RPBE run on Cu substituting for Ni at the (111) twin boundary in MnP-type NiSi, 0.88 solute atoms per nm² (remark: not checked against measurements) finished: segregation energy at the most favorable site relative to the corresponding bulk NiSi site, negative if segregating = -0.49 eV